Calculated properties

Task: estimate the PBE result for In4 N1 P3 in R3m (ε_[11̄00] = -3%, uniaxial).
Answer: elastic strain energy 5.159 meV/atom and uniaxial stress (tension positive) -2.362 GPa